First-principles data

[PBEsol on r2SCAN geometries] excess Ga atom in non-crystalline La2O3, total charge +3, EF halfway between the band edges, sample mean over cells with the metal at each cell's lowest-energy site (remark: not checked against measurements; a learned potential made the glass; the glass settled further in some cells; this method may prefer other sites): incorporation energy with respect to bulk Ga = -1.67 eV, incorporation energy relative to an isolated Ga atom = -4.73 eV